Nb6SiC2N3 (space group Amm2, #38), +1.6% [001] uniaxial strain, lateral dimensions fixed
functional: PBE
near-Fermi-level density of states (DOS, window half-width ≈ 0.4 eV): 0.525 states/eV per atom
elastic strain energy: 2.752 meV per atom
axial stress under uniaxial loading (tensile positive): 4.532 GPa

Sc5YN6 (space group P-3m1, #164)
functional: PBEsol
near-Fermi-level density of states (DOS, window half-width ≈ 0.4 eV): 0.042 states/eV per atom

NbW3S2Se6 (space group P3m1, #156)
functional: optB88-vdW
near-Fermi-level density of states (DOS, window half-width ≈ 0.4 eV): 0.208 states/eV per atom

Mo3SnS8 (space group Pmm2)
functional: PBEsol
remark: doubtful: the average over energy may be far from the value at the Fermi level itself, and can even change the other way
near-Fermi-level density of states (DOS, window half-width ≈ 0.4 eV): 0.224 states/eV per atom

NbTi4Zr2N7 (space group R-3m, #166), biaxial ε∥ = +0.5%, (0001) plane
functional: WC
near-Fermi-level density of states (DOS, window half-width ≈ 0.4 eV): 0.409 states/eV per atom

Al6Te7 (space group P2_1/m, #11), lattice parameters set to Al6Se7 values
functional: PBEsol
near-Fermi-level density of states (DOS, window half-width ≈ 0.4 eV): 0.227 states/eV per atom

Pd3CoSi8 (space group Cmmm, #65), lattice parameters set to CoNi3Si8 values
functional: WC
near-Fermi-level density of states (DOS, window half-width ≈ 0.4 eV): 0.156 states/eV per atom

MnFe2 (space group C2/m), -0.75% uniaxial strain along [100]
functional: PBEsol
remark: doubtful
near-Fermi-level density of states (DOS, window half-width ≈ 0.4 eV): 1.173 states/eV per atom
highest spin magnetic moment among all atomic sites: 1.372 μB
elastic strain energy: 0.746 meV per atom
axial stress under uniaxial loading (tensile positive): -2.883 GPa

pyrite CuS2, starting from the Pbca phase
functional: PBE+D3(BJ)
near-Fermi-level density of states (DOS, window half-width ≈ 0.4 eV): 0.482 states/eV per atom
relative energy E_rel (reference: Pa-3 structure): -1.55 meV per atom

In8IrLa2 (space group P4/mmm, #123), ε_biax = +3.6% in the (001) plane, all other strains zero
functional: PBEsol
near-Fermi-level density of states (DOS, window half-width ≈ 0.4 eV): 0.447 states/eV per atom
elastic strain energy: 27.90 meV per atom
⟨σ∥⟩ (tension positive): 5.061 GPa

NiPt3Si4 (space group Pmc2_1, #26), biaxial ε∥ = -1.5%, (001) plane
functional: PBE
near-Fermi-level density of states (DOS, window half-width ≈ 0.4 eV): 0.268 states/eV per atom
⟨σ∥⟩ (tension positive): -4.389 GPa

Pt5CoFe6 (space group P4/mmm, #123)
functional: PBEsol
near-Fermi-level density of states (DOS, window half-width ≈ 0.4 eV): 0.816 states/eV per atom
spin polarization near the Fermi level: -40.72 %
highest spin magnetic moment among all atomic sites: 2.867 μB

Cu5Au3Sb8 (space group P-3m1, #164), biaxial ε∥ = +1%, (0001) plane
functional: PBEsol
near-Fermi-level density of states (DOS, window half-width ≈ 0.4 eV): 0.427 states/eV per atom
elastic strain energy: 1.706 meV per atom
⟨σ∥⟩ (tension positive): 1.491 GPa

RuZrSr3O7 (space group I4mm, #107)
functional: AM05
remark: doubtful: the run may have ended in a false, metastable or unconverged electronic or spin state
near-Fermi-level density of states (DOS, window half-width ≈ 0.4 eV): 0.416 states/eV per atom
highest spin magnetic moment among all atomic sites: 0.000 μB

Nb2Sr3S7 (space group C2/m, #12), at 0.5 gigapascals
functional: PBE
near-Fermi-level density of states (DOS, window half-width ≈ 0.4 eV): 0.268 states/eV per atom

AlWTiC (space group P-3m1, #164)
functional: PBE
near-Fermi-level density of states (DOS, window half-width ≈ 0.4 eV): 0.367 states/eV per atom

Ru2PtNi9 (space group P4/mmm)
functional: PBE
near-Fermi-level density of states (DOS, window half-width ≈ 0.4 eV): 1.552 states/eV per atom
spin polarization near the Fermi level: -26.66 %
highest spin magnetic moment among all atomic sites: 1.137 μB

Hf4CN2 (space group Cmme), at 5 GPa
functional: r2SCAN
near-Fermi-level density of states (DOS, window half-width ≈ 0.4 eV): 0.448 states/eV per atom

CsSb2Se6 (space group Fd-3m, #227), at 3 gigapascals
functional: LDA
near-Fermi-level density of states (DOS, window half-width ≈ 0.4 eV): 0.498 states/eV per atom

ReVS3Se (space group P3m1, #156), lattice parameters set to SnReS3Se values
functional: LDA
near-Fermi-level density of states (DOS, window half-width ≈ 0.4 eV): 0.625 states/eV per atom
spin polarization near the Fermi level: -9.72 %
highest spin magnetic moment among all atomic sites: 0.576 μB

In7GaNSb7 (space group Cm)
functional: PBEsol
near-Fermi-level density of states (DOS, window half-width ≈ 0.4 eV): 0.171 states/eV per atom

CaMg9Co2 (space group P6/mmm)
functional: PBE
near-Fermi-level density of states (DOS, window half-width ≈ 0.4 eV): 0.758 states/eV per atom

Ti4V3N7 (space group C2/m), +2% uniaxial strain along [100], other dimensions held
functional: PBEsol
near-Fermi-level density of states (DOS, window half-width ≈ 0.4 eV): 0.505 states/eV per atom
elastic strain energy: 5.661 meV per atom
axial stress under uniaxial loading (tensile positive): 10.00 GPa

Sn8CoY2 (space group P4/mmm, #123)
functional: PBEsol
near-Fermi-level density of states (DOS, window half-width ≈ 0.4 eV): 0.545 states/eV per atom

Zn12MoW (space group R-3m, #166), ε_biax = -4.5% in the (0001) plane, all other strains zero
functional: PBEsol
remark: doubtful
near-Fermi-level density of states (DOS, window half-width ≈ 0.4 eV): 0.362 states/eV per atom

Ni3Ag2SbO8 (space group R-3m, #166)
functional: PBE+U
near-Fermi-level density of states (DOS, window half-width ≈ 0.4 eV): 0.438 states/eV per atom
spin polarization near the Fermi level: 75.10 %
highest spin magnetic moment among all atomic sites: 1.557 μB

TiZr3N4 (space group Imma, #74)
functional: WC
near-Fermi-level density of states (DOS, window half-width ≈ 0.4 eV): 0.389 states/eV per atom

Fe (space group I4/mmm, #139)
functional: PBE
near-Fermi-level density of states (DOS, window half-width ≈ 0.4 eV): 1.281 states/eV per atom
highest spin magnetic moment among all atomic sites: 1.588 μB
expt.: Fe (γ (fcc), Fm-3m): ordered moment = 0.7 μB (for Fe, approximate, metastable γ-Fe at low temperature)

WGeSi (space group Ibam, #72), +1.2% [010] uniaxial strain
functional: PBEsol
near-Fermi-level density of states (DOS, window half-width ≈ 0.4 eV): 0.197 states/eV per atom
elastic strain energy: 2.536 meV per atom
axial stress under uniaxial loading (tensile positive): 4.892 GPa

Ag7In5 (space group Imm2), +0.8% uniaxial strain along [100]
functional: PBEsol
near-Fermi-level density of states (DOS, window half-width ≈ 0.4 eV): 0.260 states/eV per atom
axial stress under uniaxial loading (tensile positive): 0.551 GPa

Nb4Zr2C3N3 (space group P3m1, #156), biaxial ε∥ = -2.4%, (10-10) plane
functional: PBE
near-Fermi-level density of states (DOS, window half-width ≈ 0.4 eV): 0.276 states/eV per atom
elastic strain energy: 26.56 meV per atom
⟨σ∥⟩ (tension positive): -15.72 GPa

TiHfSi4 (space group P2/c, #13)
functional: PBEsol
near-Fermi-level density of states (DOS, window half-width ≈ 0.4 eV): 0.338 states/eV per atom